DFT results

With r²SCAN, we obtain for an additional silver atom in the amorphous TiO2 matrix (defect charge +1, ensemble average over cells) (remark: a learned potential made the glass) a q_Bader(Ag) at the starting point of migration of 0.72 e, a net magnetic moment (spin) before the hop of 0.0 μB, a nearest-neighbor distance of Ag in the initial state of migration of 2.24 Å and an E_strain(IS) of the amorphous host, migration of 0.32 eV.
With r²SCAN, we obtain for Ag on Mo's site in Mo2C (Pbcn) a net Bader charge of silver of 0.05 e, a μ(Ag) of 0 μB, a relaxation volume of 2.7 Å3, a minimum Ag-C distance of 2.21 Å and a minimum Ag-Mo distance of 2.84 Å.
Calculations on a surface Ag atom (bonded to H and 9 Ag; 0.1 Å above the adsorbate-free surface's top heavy atom; one of 3 alike) beside the adsorbed product of the step H2O → OH* + H* (H2O dissociates at a bond to H) on bare Ag(111) slab (coverage 0.87 × 10¹⁴ cm⁻²) with r²SCAN on r²SCAN+rVV10 geometries (remark: the product may have lower forms) yield an Ag Bader charge (ground state) of 0.06 e and an atoms-in-molecules (AIM) charge on Ag with the core vacancy present and its charge counted of 0.47 e.